Simulation summary

## Pt5GaAs (P4/mmm)
DFT (r2SCAN) results
net magnetic moment μ: 0.0 μB/atom

## SnAsI (Pnma, No. 62)
rev-vdW-DF2 results
net magnetic moment μ: 0.0 μB/atom

## CrOBr (Pmmn)
r2SCAN+rVV10 results
remark: the magnetic order is undecided
net magnetic moment μ: 1.0 μB/atom

## NbS2F2 (P-1, No. 2)
r2SCAN+rVV10 results
net magnetic moment μ: 0.0 μB/atom

## Li7Cr2O6F3 (P-1, No. 2)
r2SCAN+U results
net magnetic moment μ: 0.0 μB/atom

## TaNbO5 (Pmn21, No. 31)
PBE+D3 results
net magnetic moment μ: 0.0 μB/atom

## Mg2ScNbO6 (R3)
DFT (r2SCAN) results
net magnetic moment μ: 0.0 μB/atom

## Na4InBr5 (I4/m, No. 87)
vdW-DF-cx results
net magnetic moment μ: 0.0 μB/atom

## CsCu4Se3 (P4/mmm, No. 123)
DFT (r2SCAN) results
net magnetic moment μ: 0.0 μB/atom

## K2PdBr6 (Fm-3m)
HSE06+D3 results
net magnetic moment μ: 0.0 μB/atom

## SnS (Cmmm)
r2SCAN+rVV10 results
net magnetic moment μ: 0.0 μB/atom

## K2Ba (P63/mmc)
DFT (r2SCAN) results
net magnetic moment μ: 0.1 μB/atom

## SnOBr2 (Immm)
r2SCAN+rVV10 results
net magnetic moment μ: 0.0 μB/atom

## TiNb3Hg (I4mm, No. 107)
r2SCAN+rVV10 results
net magnetic moment μ: 0.0 μB/atom

## ZrNb3 (Cmcm, No. 63)
DFT (r2SCAN) results
net magnetic moment μ: 0.0 μB/atom

## NaBiF4 (R-3m, No. 166)
DFT (r2SCAN) results
net magnetic moment μ: 0.0 μB/atom

## KInO2 (R-3m, No. 166)
optB86b-vdW results
net magnetic moment μ: 0.0 μB/atom

## Rb6MoN4 (P63mc, No. 186)
r2SCAN+rVV10 results
net magnetic moment μ: 0.0 μB/atom

## α-GaPO4 (P3121, No. 152)
DFT (r2SCAN) results
net magnetic moment μ: 0.0 μB/atom

## BaCdSbAs (Imm2, No. 44)
DFT (r2SCAN) results
net magnetic moment μ: 0.0 μB/atom

## NaLi2H3 (P-3m1, No. 164)
r2SCANh results
net magnetic moment μ: 0.0 μB/atom

## TlSn2Sb (P4/mmm, No. 123)
r2SCAN+rVV10 results
net magnetic moment μ: 0.0 μB/atom

## LiInSi2O6 clinopyroxene
r2SCAN+rVV10 results
net magnetic moment μ: 0.0 μB/atom

## Li4Y3Ni4Sb4 (P-43m, No. 215)
DFT (r2SCAN) results
net magnetic moment μ: 0.0 μB/atom

## HgAuF5 (P-1, No. 2)
optB86b-vdW results
net magnetic moment μ: 0.0 μB/atom

## YP2O6F (I212121)
DFT (LDA) results
net magnetic moment μ: 0.0 μB/atom

## Cu2BeSiSe4 (I-4, No. 82)
hybrid DFT (HSE06) results
net magnetic moment μ: 0.0 μB/atom

## baddeleyite-type TiO2
r2SCAN+rVV10 results
net magnetic moment μ: 0.0 μB/atom

## CdZr(BO3)2 (R-3, No. 148)
DFT (r2SCAN) results
net magnetic moment μ: 0.0 μB/atom

## Dy3CuSnSe7 (P63, No. 173)
DFT (r2SCAN) results
remark: 4f moments left out
net magnetic moment μ: 0.0 μB/atom

## Mo2CuBe3 (R-3m, No. 166)
DFT (r2SCAN) results
net magnetic moment μ: 0.0 μB/atom

## Li2TlLuO4 (P21/m)
DFT (r2SCAN) results
net magnetic moment μ: 0.0 μB/atom